[HSE06 hybrid DFT] La2Zr2O7 pyrochlore, Sc at the La position, 1 of 8 replaced: calculated max. energy gap near E_F = 5.577 eV, calculated E_gap (HOMO-LUMO) = 5.577 eV